adsorbate-free W(110), reaction B2H6 → H* + B2H5* (dissociative adsorption), 1.13 nm² supercell by r²SCAN+rVV10 (remark: other bonds change too; the saddle covers only a later part of the step) -> Bader charge of the reacting W atom at the transition state 0.26 e, Bader charge of the reacting B atom at the transition state 0.68 e, Bader charge of the reacting H atom at the transition state -0.31 e